Calculated properties

formula, case, method, remark, enthalpy at 298 K relative to the separated reactants [kJ/mol]
reactant complex of the gas-phase abstraction Co(tmeda)Cl2 + O → Co(CH3N(CH2)CH2CH2N(CH3)CH3)Cl2 + OH, quartet; tmeda: tetramethylethylenediamine, PW6B95-D3(BJ)//ωB97X-D3(BJ), not checked against measurements, -127.7
the reactant complex of the gas-phase ligand exchange ZrHF3 + AlH3 → ZrH2F2 + AlH2F, singlet, PBE0-D3(BJ)//ωB97X-D3(BJ), not checked against measurements, -146.3
In(CH3)3···NH2 pre-reaction complex for gas-phase abstraction leading to In(CH2)(CH3)2 + NH3, total electron spin 1/2, ωB97M-V//ωB97X-D3(BJ), not checked against measurements, -70.7
"reactant-side complex (gas-phase oxidative addition, Ru(CO)4 + PH3 → RuH(PH2)(CO)4)", singlet state, PBE0-D3(BJ)//ωB97X-D3(BJ), not checked against measurements, -131.4